orthorhombic InB₃N₂P₂ (Imm2) by GFN1-xTB (tight binding) (remark: doubtful: it relaxed to a cell whose proportions differ from the given one's by over 8%) => theoretical band gap 0.1 eV